Relaxed structures from a DFT study of these cases:
- a Si dangling bond (backed by three N) with added F near the interface of Si3N4 on the polar faces of Al0.25Ga0.75N
- a Si dangling bond (backed by three N) near the interface of Si3N4 on the polar faces of Al0.25Ga0.75N

They can include metastable forms and reference structures, such as a clean host or a free molecule. Learned potentials proposed many of the starting structures, and made any amorphous part.

A periodic cell (Al20FGa55H20N146Si50, charge +1, net moment 1 μB), relaxed in r2SCAN:
292
Lattice="11.4786 0 0 -0.4415 11.4701 0 -0.3003 -0.2072 23.7841" pbc="T T T"
H 7.55 10.235 0.009
N 10.261 1.231 0.459
N 6.156 5.038 0.636
N 0.098 6.677 0.555
N 7.049 1.978 0.733
N 9.251 4.448 0.729
N 1.937 0.611 0.754
N 3.768 2.639 0.822
N 0.793 3.575 0.85
N 2.219 8.941 0.799
N 10.687 9.772 0.784
N 4.386 11.058 0.82
N 3.153 5.829 0.935
N 8.397 7.408 0.944
N 5.321 8.048 0.909
N 7.576 10.416 1.002
Ga 8.793 2.529 1.238
Ga 5.692 3.187 1.233
Al 0.446 1.756 1.334
Ga 10.227 7.925 1.335
Al 0.98 10.276 1.312
Al 9.332 11.014 1.317
Ga 6.643 0.262 1.376
Ga 2.64 4.121 1.438
Ga 11.013 4.933 1.439
Al 4.83 6.269 1.401
Ga 1.852 7.083 1.364
Ga 7.891 5.603 1.452
Ga 3.994 9.305 1.521
Ga 7.057 8.642 1.554
Ga 3.641 0.862 1.722
N 0.439 1.75 3.232
N 8.842 2.534 3.238
N 0.949 10.168 3.229
N 9.297 10.966 3.227
N 6.59 0.215 3.338
N 5.698 3.338 3.255
N 11.021 4.87 3.336
N 4.881 6.339 3.337
N 10.174 7.886 3.288
N 2.626 4.085 3.396
N 7.872 5.57 3.362
N 1.787 7.156 3.355
N 3.961 9.331 3.434
N 7.003 8.634 3.456
N 3.563 0.96 3.553
Ga 10.151 1.267 3.934
Ga 7.032 2.036 3.893
Al 6.131 5.062 3.944
Al 3.093 5.86 3.909
Ga 10.625 9.691 3.907
Ga 1.726 0.473 4
Ga 3.97 2.823 4.01
Ga 0.865 3.54 3.964
Ga 9.247 4.306 3.95
Ga 0.025 6.641 3.998
Ga 8.393 7.369 3.975
Al 5.277 8.075 4.016
Al 2.189 8.897 3.978
Ga 7.522 10.453 3.968
Ga 4.455 11.12 4.097
N 6.141 5.048 5.832
N 3.034 5.865 5.835
N 1.726 0.477 5.928
N 10.141 1.248 5.88
N 7.018 1.971 5.872
N 3.937 2.778 5.938
N 0.812 3.554 5.912
N 9.286 4.314 5.893
N 0.008 6.577 5.939
N 8.378 7.375 5.905
N 5.23 8.136 5.89
N 2.195 8.88 5.88
N 10.591 9.673 5.858
N 7.468 10.472 5.915
N 4.423 11.133 6.019
Al 6.599 0.23 6.545
Ga 8.791 2.512 6.502
Ga 5.713 3.274 6.54
Ga 2.603 4.075 6.529
Al 11.016 4.817 6.517
Ga 7.905 5.571 6.489
Ga 4.811 6.324 6.514
Al 1.757 7.115 6.489
Ga 10.152 7.894 6.528
Ga 7.015 8.657 6.504
Al 3.929 9.367 6.534
Ga 9.257 10.931 6.537
Ga 3.501 0.985 6.574
Ga 0.413 1.762 6.581
Ga 0.868 10.155 6.575
N 6.565 0.225 8.439
N 8.776 2.506 8.443
N 11.012 4.799 8.411
N 7.844 5.561 8.422
N 1.745 7.107 8.376
N 6.964 8.634 8.443
N 3.939 9.332 8.416
N 3.447 1.012 8.528
N 0.437 1.711 8.538
N 5.655 3.29 8.49
N 2.629 4.017 8.484
N 4.847 6.319 8.47
N 10.126 7.924 8.466
N 0.868 10.2 8.533
N 9.237 10.921 8.485
Ga 9.217 4.317 9.022
Ga -0.023 6.612 9.026
Ga 8.333 7.367 9.013
Al 5.24 8.094 9.03
Ga 10.103 1.241 9.113
Ga 7.001 2.005 9.1
Al 3.918 2.768 9.108
Ga 0.858 3.53 9.141
Al 6.126 5.039 9.05
Ga 3.036 5.825 9.093
Ga 2.172 8.861 9.123
Ga 7.452 10.412 9.087
Ga 4.332 11.139 9.066
Al 1.74 0.464 9.176
Ga 10.576 9.7 9.2
N 9.193 4.308 10.943
N 6.13 5.002 10.939
N -0.025 6.644 10.947
N 8.342 7.382 10.92
N 5.209 8.086 10.914
N 3.907 2.771 11.006
N 2.961 5.845 11.039
N 7.435 10.408 11.045
N 4.265 11.049 11.004
N 1.697 0.46 11.098
N 10.072 1.294 11.055
N 7.04 1.978 11.066
N 0.818 3.499 11.136
N 2.177 8.804 11.083
N 10.559 9.756 11.213
Ga 10.96 4.869 11.526
Ga 6.468 0.163 11.593
Al 8.787 2.575 11.576
Ga 5.675 3.233 11.638
Ga 7.861 5.618 11.574
Ga 4.782 6.27 11.553
Ga 10.091 7.903 11.611
Ga 6.978 8.594 11.565
Al 3.925 9.266 11.607
Ga 3.486 0.973 11.709
Al 0.355 1.708 11.655
Al 1.657 7.07 11.682
Ga 2.602 4.061 11.787
Ga 9.129 11.025 11.765
Ga 0.943 10.121 11.866
H 0.231 1.494 13.232
H 3.753 1.137 13.294
N 6.074 -0.013 13.42
N 8.92 2.932 13.382
N 10.759 5.195 13.448
N 4.986 6.098 13.45
N 8.042 5.754 13.491
N 9.948 7.814 13.503
N 6.942 8.272 13.45
N 1.346 7.149 13.553
N 4.024 8.683 13.551
N 5.558 3.137 13.734
N 2.934 4.272 13.664
N 8.991 -0.014 13.802
N 1.557 9.838 13.799
H -0.044 4.534 13.864
Si 9.116 4.553 13.932
H 4.227 9.617 13.948
H 6.528 3.386 13.963
Si 8.35 7.397 14.006
Si 5.449 7.61 14.038
Si -0.264 6.833 14.123
Si 4.536 4.651 14.214
H 0.432 2.643 14.268
Si 2.343 8.341 14.306
Si 5.568 1.326 14.434
H 9.299 10.965 14.352
Si 6.93 11.162 14.491
Si 8.804 1.708 14.559
N 0.53 3.382 14.979
Si 2.146 3.897 15.121
Si 0.857 10.591 15.091
N 7.228 1.366 15.152
N 1.495 0.788 15.407
N 10.621 10.633 15.478
N 9.171 4.293 15.599
N 3.33 2.734 15.721
N 8.388 7.803 15.719
N 4.613 0.452 15.76
N 10.07 1.823 15.761
N 5.618 7.637 15.753
N 6.545 10.148 15.791
N -0.466 6.749 15.875
Si 10.601 3.444 15.998
N 4.683 4.829 15.953
N 2.749 8.035 15.995
Si -0.14 0.776 16.122
Si 2.989 1.175 16.164
H 8.985 5.065 16.227
N 1.921 5.245 16.264
Si 6.97 8.548 16.302
Si 4.304 7.931 16.741
N 1.195 9.969 16.719
Si 4.51 3.334 16.835
Si 9.694 7.492 16.776
Si 5.205 10.836 16.753
H 6.383 2.04 16.957
Si 0.458 5.75 16.997
Si 3.417 5.386 17.064
Si -0.46 10.131 17.093
N 11.071 4.189 17.443
Si 2.434 9.155 17.433
N 4.165 9.575 17.381
N 5.638 2.332 17.598
N -0.207 0.245 17.826
N 2.588 1.356 17.831
N 10.184 8.874 17.763
H 6.662 5.795 17.894
N 6.754 0.061 18.034
H 8.949 2.115 18.043
N 9.244 6.34 17.977
N 3.98 6.717 17.959
N 6.982 8.708 18.018
N 3.503 4.005 18.078
H 2.006 0.628 18.219
N 0.469 6.777 18.416
Si 7.278 10.299 18.727
N 9.604 2.155 18.826
Si 2.688 2.742 18.84
Si 7.816 5.809 18.813
Si 10.084 3.86 18.863
Si 5.832 1.2 18.998
Si 10.266 0.627 19.19
Si 10.453 6.466 19.211
N 2.017 8.866 19.175
N 8.412 4.289 19.3
N 8.883 10.631 19.325
Si 10.033 9.27 19.466
Si 6.422 8.075 19.597
Si 4.025 6.419 19.699
Si 1.423 7.327 19.778
N 4.888 -0.053 19.889
N 1.298 3.046 19.85
N 10.915 4.952 19.924
N 3.838 2.362 20.056
N 2.379 5.932 20.099
N 4.779 7.974 20.131
N 6.396 2.402 20.198
N 5.085 5.115 20.211
N 7.439 6.84 20.162
N 9.845 7.751 20.159
N 6.564 9.725 20.183
N 2.076 0.348 20.376
Si 5.042 3.435 20.445
N -0.104 9.907 20.415
Si 1.653 10.078 20.432
Si 1.093 4.686 20.473
Si 7.851 3.219 20.554
Si 3.701 0.809 20.723
Si 4.701 9.728 20.669
Si 0.978 1.595 20.818
N 10.841 0.968 20.876
H -0.492 10.697 20.937
Si 8.655 7.39 21.339
N 0.635 7.436 21.441
H 0.058 8.276 21.428
N 3.052 9.826 21.558
N 4.76 4.525 21.744
Si 7.207 10.09 21.765
N 8.302 0.274 22.061
N 7.525 4.149 22.058
N 0.776 4.848 22.194
N 8.22 8.798 22.172
Si 9.728 1.318 22.274
N 9.561 6.074 22.263
N 5.472 10.133 22.27
N 3.851 0.857 22.437
N 1.343 2.139 22.405
N 10.13 3.084 22.412
H 7.531 0.78 22.516
Si -0.151 6.28 22.522
F 6.314 6.54 22.564
Si 6.12 4.948 22.677
Si 9.056 4.446 22.752
Si 3.996 10.756 22.831
Si 0.308 3.393 22.915
Si 2.587 1.506 23.372
H 10.269 9.524 23.547
H 2.031 8.675 23.564
H 8.018 7.344 23.719
H 5.065 7.926 23.675

A periodic cell (Al20FGa55H20N146Si50, charge +1, net moment 1 μB), relaxed in r2SCAN:
292
Lattice="11.4786 0 0 -0.4415 11.4701 0 -0.3003 -0.2072 23.7841" pbc="T T T"
H 7.38 10.268 0.016
N 10.232 1.201 0.495
N 0.07 6.638 0.554
N 9.239 4.401 0.712
N 6.178 4.985 0.746
N 7.038 1.969 0.77
N 3.898 2.734 0.802
N 0.806 3.527 0.847
N 2.159 8.9 0.827
N 10.596 9.685 0.82
N 4.329 11.085 0.767
N 1.67 0.426 0.923
N 3.148 5.804 0.915
N 8.344 7.368 0.931
N 5.285 8.036 0.893
N 7.51 10.413 1.006
Ga 8.778 2.493 1.276
Ga 10.175 7.866 1.349
Al 9.286 10.963 1.334
Ga 6.571 0.263 1.409
Ga 3.393 0.906 1.423
Al 0.447 1.685 1.365
Ga 5.738 3.163 1.424
Ga 11.014 4.878 1.427
Al 4.814 6.259 1.418
Ga 1.839 7.05 1.366
Al 0.877 10.195 1.404
Ga 2.637 4.101 1.456
Ga 7.898 5.575 1.47
Ga 7.019 8.625 1.547
Ga 3.938 9.326 1.481
N 9.257 10.94 3.241
N 0.389 1.758 3.272
N 8.819 2.515 3.264
N 11 4.846 3.327
N 4.861 6.322 3.348
N 10.134 7.846 3.3
N 0.891 10.082 3.313
N 6.556 0.205 3.357
N 3.519 0.962 3.368
N 5.696 3.317 3.361
N 2.612 4.058 3.397
N 7.859 5.546 3.379
N 1.769 7.111 3.359
N 3.926 9.32 3.406
N 6.976 8.612 3.451
Ga 1.716 0.447 3.921
Ga 7.027 2.005 3.943
Al 3.076 5.831 3.921
Ga 10.58 9.654 3.936
Ga 10.13 1.242 3.952
Ga 3.931 2.754 3.992
Ga 0.841 3.519 3.973
Ga 9.235 4.286 3.966
Al 6.117 5.057 3.977
Ga 0.001 6.614 3.998
Ga 8.361 7.348 3.986
Al 5.242 8.075 4.005
Al 2.165 8.858 3.987
Ga 7.481 10.434 3.971
Ga 4.37 11.144 4.023
N 3.017 5.848 5.844
N 1.712 0.464 5.889
N 10.116 1.231 5.899
N 7.005 1.958 5.905
N 3.913 2.754 5.929
N 0.795 3.547 5.923
N 9.271 4.302 5.908
N 6.123 5.045 5.858
N -0.012 6.563 5.943
N 8.353 7.363 5.916
N 5.206 8.13 5.884
N 2.18 8.856 5.889
N 10.555 9.656 5.883
N 7.438 10.459 5.92
N 4.385 11.133 5.975
Al 6.561 0.214 6.532
Ga 8.778 2.501 6.519
Ga 5.686 3.262 6.536
Ga 2.588 4.056 6.525
Al 11.001 4.806 6.526
Ga 7.89 5.561 6.5
Ga 4.789 6.323 6.517
Al 1.738 7.1 6.491
Ga 10.13 7.878 6.534
Ga 6.99 8.646 6.502
Al 3.907 9.369 6.516
Ga 9.227 10.919 6.544
Ga 3.47 0.967 6.562
Ga 0.404 1.741 6.563
Ga 0.849 10.149 6.55
N 6.541 0.22 8.434
N 10.996 4.796 8.42
N 7.831 5.558 8.433
N 1.729 7.103 8.38
N 6.948 8.63 8.444
N 3.924 9.335 8.407
N 3.427 1.009 8.524
N 0.423 1.706 8.533
N 8.762 2.506 8.458
N 5.636 3.288 8.492
N 2.616 4.013 8.485
N 4.83 6.321 8.474
N 10.11 7.917 8.473
N 0.851 10.2 8.523
N 9.217 10.92 8.494
Ga 9.203 4.316 9.029
Al 6.109 5.038 9.046
Ga -0.037 6.61 9.027
Ga 8.318 7.366 9.012
Al 5.223 8.097 9.023
Ga 10.092 1.24 9.112
Ga 6.984 2.002 9.091
Al 3.901 2.764 9.101
Ga 0.844 3.524 9.133
Ga 3.021 5.822 9.088
Ga 2.155 8.864 9.111
Ga 7.432 10.411 9.079
Ga 4.311 11.139 9.058
Al 1.723 0.462 9.17
Ga 10.563 9.698 9.188
N 6.118 5.01 10.938
N -0.033 6.651 10.949
N 8.332 7.389 10.922
N 5.198 8.097 10.91
N 3.895 2.776 11.005
N 9.183 4.317 10.952
N 2.949 5.851 11.037
N 7.425 10.415 11.041
N 4.253 11.058 10.999
N 1.686 0.469 11.102
N 10.064 1.303 11.058
N 7.031 1.985 11.065
N 0.807 3.505 11.134
N 2.164 8.816 11.081
N 10.549 9.763 11.208
Ga 10.952 4.876 11.522
Ga 4.77 6.282 11.539
Ga 6.459 0.169 11.578
Al 8.778 2.584 11.58
Ga 5.665 3.241 11.623
Ga 7.849 5.627 11.572
Ga 10.083 7.911 11.604
Ga 6.97 8.603 11.556
Al 3.913 9.277 11.595
Ga 3.478 0.98 11.7
Al 0.345 1.718 11.656
Al 1.65 7.08 11.673
Ga 2.589 4.068 11.776
Ga 9.122 11.032 11.751
Ga 0.926 10.132 11.863
H 0.221 1.524 13.237
H 3.785 1.16 13.295
N 6.071 -0.01 13.405
N 8.92 2.951 13.391
N 10.758 5.214 13.449
N 4.971 6.122 13.439
N 6.943 8.289 13.445
N 8.037 5.774 13.491
N 1.348 7.168 13.546
N 9.95 7.831 13.5
N 4.014 8.71 13.543
N 5.548 3.155 13.725
N 2.924 4.276 13.662
N 8.994 0.007 13.803
N 1.519 9.863 13.815
H -0.048 4.552 13.864
Si 9.114 4.576 13.93
H 4.226 9.645 13.933
H 6.519 3.4 13.954
Si 8.353 7.417 14.001
Si 5.445 7.633 14.024
Si -0.26 6.852 14.116
Si 4.53 4.669 14.192
H 0.409 2.667 14.274
Si 2.33 8.376 14.293
Si 5.553 1.332 14.403
H 9.293 10.984 14.357
Si 6.928 11.18 14.473
Si 8.795 1.725 14.563
N 0.514 3.399 14.994
N 7.213 1.382 15.13
Si 2.132 3.911 15.118
Si 0.838 10.622 15.117
N 1.481 0.824 15.401
N 10.61 10.679 15.542
N 9.17 4.34 15.603
N 4.611 0.475 15.748
N 5.624 7.66 15.741
N 8.407 7.833 15.716
N 10.039 1.854 15.795
N 3.32 2.772 15.75
N 6.547 10.164 15.77
N 4.692 4.859 15.931
N -0.447 6.779 15.878
Si 10.579 3.471 16.008
N 2.732 8.085 15.977
Si 2.987 1.193 16.149
Si -0.148 0.83 16.153
H 8.996 5.126 16.215
N 1.918 5.25 16.27
Si 6.981 8.573 16.288
Si 4.296 7.974 16.702
Si 5.225 10.86 16.737
Si 4.548 3.367 16.811
Si 9.725 7.552 16.773
N 1.204 10.036 16.763
H 6.408 2.059 16.886
Si 3.428 5.431 17.023
Si 0.463 5.776 17.006
Si -0.45 10.205 17.157
Si 2.444 9.186 17.442
N 4.18 9.603 17.358
N 5.679 2.356 17.545
N 11.065 4.18 17.466
N 2.571 1.376 17.803
H 6.738 5.882 17.761
N 10.21 8.919 17.795
N -0.221 0.339 17.884
N 3.939 6.775 17.907
N 6.825 0.093 18
N 9.295 6.394 17.971
N 7.033 8.741 18.005
N 3.533 4.044 18.07
H 2 0.651 18.212
H 8.876 2.107 18.375
N 0.503 6.797 18.425
Si 7.838 5.887 18.736
Si 7.332 10.332 18.727
Si 2.697 2.746 18.814
Si 5.853 1.219 18.938
Si 10.126 3.888 18.908
N 9.543 2.191 19.152
N 8.43 4.357 19.238
Si 10.486 6.505 19.221
N 2.051 8.879 19.185
Si 10.344 0.647 19.348
N 8.934 10.66 19.404
Si 10.065 9.287 19.507
Si 4.079 6.397 19.622
Si 6.454 8.096 19.573
N 4.943 -0.095 19.773
N 1.337 3.066 19.844
N 5.093 5.004 19.811
Si 1.467 7.338 19.793
N 3.912 2.313 19.933
N 10.94 4.989 19.937
N 2.425 5.941 20.099
N 7.435 6.825 20.14
N 4.82 7.962 20.093
N 6.428 2.392 20.154
N 9.845 7.764 20.18
N 6.616 9.733 20.171
N 2.147 0.356 20.365
Si 7.712 3.393 20.414
N -0.055 9.909 20.436
Si 1.698 10.095 20.437
Si 4.997 3.451 20.503
Si 1.128 4.704 20.477
Si 3.793 0.757 20.639
Si 4.752 9.732 20.648
Si 1.145 1.625 20.925
N 11.004 0.943 21.033
H -0.424 10.685 20.997
Si 8.648 7.363 21.34
N 0.643 7.428 21.445
H 0.091 8.285 21.437
N 3.114 9.895 21.532
Si 7.244 10.092 21.764
N 8.382 0.291 22.05
N 7.517 4.039 22.027
N 4.669 3.625 22.202
N 0.786 4.867 22.192
N 9.54 6.025 22.241
N 8.185 8.747 22.186
N 5.518 10.15 22.245
N 4.114 0.952 22.307
F 5.82 6.089 22.324
Si 9.846 1.238 22.433
N 1.743 2.341 22.386
N 10.189 3.029 22.396
H 7.619 0.779 22.539
Si -0.165 6.27 22.527
Si 9.072 4.385 22.744
Si 5.954 4.568 22.814
Si 4.05 10.831 22.805
Si 3.507 2.433 22.866
Si 0.447 3.376 22.914
H 1.931 8.674 23.589
H 10.233 9.453 23.581
H 7.976 7.311 23.705
H 5.028 7.886 23.656

A periodic cell (Al20FGa55H20N146Si50, charge +2), relaxed in r2SCAN:
292
Lattice="11.4786 0 0 -0.4415 11.4701 0 -0.3003 -0.2072 23.7841" pbc="T T T"
H 7.404 10.27 0.018
N 10.237 1.194 0.5
N 0.068 6.635 0.556
N 9.246 4.39 0.706
N 6.195 4.976 0.699
N 7.045 1.963 0.757
N 3.913 2.742 0.779
N 0.815 3.524 0.847
N 2.165 8.899 0.826
N 10.603 9.684 0.824
N 4.334 11.083 0.773
N 1.678 0.428 0.912
N 3.152 5.803 0.893
N 8.352 7.367 0.932
N 5.294 8.033 0.88
N 7.518 10.411 1.009
Ga 8.779 2.49 1.284
Al 9.293 10.958 1.348
Ga 6.581 0.261 1.417
Ga 3.398 0.91 1.423
Al 0.456 1.682 1.371
Ga 5.751 3.162 1.418
Ga 11.017 4.873 1.431
Al 4.822 6.255 1.397
Ga 1.845 7.048 1.365
Ga 10.18 7.867 1.36
Al 0.885 10.196 1.407
Ga 2.648 4.104 1.452
Ga 7.907 5.572 1.46
Ga 7.024 8.622 1.55
Ga 3.943 9.318 1.485
N 9.263 10.94 3.248
N 0.395 1.757 3.273
N 8.823 2.513 3.265
N 11.005 4.845 3.327
N 4.867 6.32 3.331
N 10.14 7.847 3.305
N 0.898 10.085 3.314
N 6.562 0.206 3.359
N 3.525 0.966 3.364
N 5.703 3.319 3.351
N 2.62 4.059 3.39
N 7.863 5.545 3.369
N 1.776 7.11 3.355
N 3.932 9.319 3.406
N 6.981 8.613 3.451
Ga 1.722 0.449 3.927
Ga 7.031 2.006 3.947
Al 3.083 5.832 3.92
Ga 10.587 9.655 3.942
Ga 10.136 1.242 3.957
Ga 3.938 2.757 3.992
Ga 0.848 3.519 3.974
Ga 9.239 4.287 3.966
Al 6.122 5.059 3.972
Ga 0.008 6.614 3.999
Ga 8.366 7.346 3.985
Al 5.247 8.073 4.003
Al 2.17 8.858 3.988
Ga 7.486 10.433 3.976
Ga 4.375 11.145 4.023
N 3.022 5.85 5.842
N 1.718 0.468 5.893
N 10.121 1.235 5.902
N 7.008 1.962 5.907
N 3.918 2.757 5.928
N 0.801 3.55 5.923
N 9.274 4.304 5.907
N 6.127 5.048 5.855
N -0.006 6.564 5.944
N 8.357 7.365 5.915
N 5.209 8.131 5.883
N 2.183 8.858 5.889
N 10.561 9.659 5.886
N 7.442 10.461 5.922
N 4.388 11.136 5.975
Al 6.565 0.217 6.532
Ga 8.783 2.504 6.52
Ga 5.689 3.266 6.537
Ga 2.592 4.06 6.526
Al 11.005 4.808 6.526
Ga 7.893 5.563 6.499
Ga 4.793 6.325 6.518
Al 1.743 7.103 6.493
Ga 10.134 7.88 6.533
Ga 6.993 8.647 6.501
Al 3.911 9.371 6.516
Ga 9.232 10.922 6.546
Ga 3.475 0.971 6.564
Ga 0.408 1.745 6.565
Ga 0.855 10.153 6.552
N 6.543 0.224 8.435
N 11 4.8 8.422
N 7.834 5.563 8.433
N 1.733 7.107 8.384
N 6.95 8.634 8.444
N 3.926 9.341 8.409
N 3.43 1.016 8.529
N 0.427 1.712 8.538
N 8.765 2.509 8.46
N 5.638 3.292 8.496
N 2.619 4.017 8.488
N 4.83 6.325 8.477
N 10.113 7.922 8.473
N 0.855 10.207 8.528
N 9.221 10.926 8.496
Ga 9.205 4.32 9.026
Al 6.112 5.044 9.043
Ga -0.035 6.615 9.025
Ga 8.321 7.371 9.009
Al 5.225 8.102 9.021
Ga 10.096 1.246 9.113
Ga 6.988 2.006 9.09
Al 3.904 2.771 9.104
Ga 0.848 3.53 9.134
Ga 3.022 5.824 9.091
Ga 2.156 8.87 9.11
Ga 7.435 10.415 9.075
Ga 4.314 11.145 9.055
Al 1.726 0.469 9.174
Ga 10.565 9.703 9.184
N 6.12 5.018 10.939
N 8.335 7.397 10.921
N 5.198 8.103 10.91
N 3.896 2.786 11.018
N 9.184 4.323 10.952
N 2.948 5.853 11.048
N -0.033 6.659 10.95
N 7.428 10.421 11.039
N 4.254 11.066 11.002
N 1.692 0.482 11.116
N 10.069 1.31 11.063
N 7.033 1.989 11.069
N 0.811 3.515 11.142
N 2.162 8.825 11.085
N 10.551 9.77 11.209
Ga 10.952 4.884 11.516
Ga 4.771 6.288 11.532
Ga 6.463 0.171 11.574
Al 8.78 2.59 11.578
Ga 5.672 3.25 11.616
Ga 7.852 5.635 11.564
Ga 10.085 7.919 11.601
Ga 6.972 8.61 11.55
Al 3.912 9.283 11.589
Ga 3.488 0.988 11.695
Al 0.346 1.731 11.664
Al 1.649 7.088 11.671
Ga 9.124 11.037 11.742
Ga 2.587 4.074 11.79
Ga 0.923 10.142 11.86
H 3.851 1.192 13.313
H 0.226 1.56 13.251
N 6.07 -0.021 13.404
N 8.914 2.96 13.393
N 10.756 5.221 13.447
N 4.961 6.128 13.439
N 6.939 8.298 13.443
N 8.032 5.782 13.486
N 1.348 7.176 13.55
N 9.95 7.838 13.504
N 4.005 8.721 13.541
N 5.551 3.166 13.739
N 2.932 4.248 13.706
N 8.992 0.017 13.806
N 1.51 9.886 13.826
H -0.046 4.563 13.857
Si 9.109 4.585 13.924
H 4.226 9.657 13.921
H 6.525 3.403 13.966
Si 8.349 7.422 13.993
Si 5.437 7.644 14.011
Si -0.261 6.856 14.112
Si 4.543 4.672 14.186
H 0.418 2.708 14.279
Si 2.317 8.398 14.286
Si 5.538 1.329 14.377
H 9.294 10.998 14.357
Si 6.928 11.183 14.472
Si 8.786 1.731 14.559
N 0.519 3.423 15.019
N 7.201 1.385 15.126
Si 0.841 10.655 15.129
Si 2.136 3.919 15.164
N 1.492 0.863 15.414
N 9.163 4.363 15.601
N 10.613 10.718 15.551
N 5.607 7.674 15.73
N 8.403 7.834 15.712
N 4.602 0.506 15.754
N 10.026 1.876 15.797
N 6.541 10.169 15.772
N 3.309 2.844 15.917
N 4.736 4.885 15.939
N -0.434 6.775 15.882
Si 10.564 3.489 16.005
N 2.708 8.105 15.975
Si -0.153 0.866 16.161
Si 2.992 1.221 16.181
H 8.996 5.157 16.202
Si 6.974 8.573 16.279
N 1.944 5.217 16.367
Si 4.281 8.027 16.675
Si 5.221 10.874 16.728
Si 4.649 3.4 16.822
Si 9.726 7.558 16.764
N 1.19 10.077 16.788
H 6.453 2.041 16.882
Si 3.48 5.486 16.994
Si 0.459 5.784 17.03
Si -0.471 10.237 17.167
Si 2.425 9.206 17.446
N 4.161 9.632 17.351
N 5.733 2.356 17.547
N 11.056 4.169 17.475
N 2.547 1.397 17.822
H 6.714 5.857 17.759
N 10.195 8.934 17.788
N 11.214 0.376 17.904
N 3.937 6.824 17.883
N 6.815 0.078 18.003
N 9.286 6.393 17.956
N 7.013 8.72 18.001
H 1.969 0.686 18.25
N 3.761 4.157 18.265
H 8.823 2.1 18.431
N 0.471 6.812 18.436
Si 7.836 5.87 18.711
Si 7.307 10.307 18.732
Si 2.728 2.735 18.849
Si 5.834 1.186 18.945
Si 10.102 3.908 18.899
N 9.443 2.192 19.249
N 8.414 4.343 19.207
Si 10.458 6.503 19.223
N 2.04 8.88 19.189
Si 10.307 0.635 19.384
N 4.648 4.716 19.408
N 8.906 10.646 19.417
Si 10.038 9.278 19.503
Si 3.989 6.414 19.572
Si 6.44 8.057 19.561
N 4.942 -0.153 19.771
Si 1.415 7.364 19.808
N 3.962 2.204 19.886
N 1.381 3.086 19.859
N 10.925 4.985 19.937
N 6.457 2.361 20.135
N 2.378 5.972 20.097
N 7.404 6.771 20.125
N 4.81 7.896 20.105
N 9.805 7.756 20.173
N 6.598 9.688 20.174
N 2.128 0.342 20.368
Si 7.834 3.261 20.375
N -0.079 9.899 20.428
Si 1.673 10.085 20.441
Si 5.019 3.349 20.465
Si 1.11 4.715 20.485
Si 3.785 0.675 20.649
Si 4.747 9.702 20.66
Si 1.142 1.617 20.933
N 10.999 0.937 21.039
H -0.447 10.666 21.001
Si 8.623 7.328 21.34
N 0.607 7.439 21.454
H 0.043 8.287 21.456
N 3.104 9.902 21.527
Si 7.233 10.061 21.769
N 7.562 3.958 21.987
N 8.383 0.268 22.056
N 4.687 3.622 22.131
N 0.778 4.869 22.192
F 5.843 6.005 22.204
N 9.529 6.006 22.236
N 8.159 8.709 22.186
N 5.508 10.124 22.248
N 4.121 0.94 22.301
N 1.753 2.341 22.378
N 10.208 3.012 22.393
Si 9.847 1.221 22.459
Si -0.181 6.267 22.542
H 7.625 0.749 22.565
Si 9.082 4.358 22.739
Si 3.514 2.426 22.85
Si 6.003 4.513 22.774
Si 4.054 10.823 22.821
Si 0.456 3.373 22.919
H 5.04 7.899 23.645
H 1.934 8.674 23.588
H 10.243 9.454 23.585
H 7.986 7.32 23.707
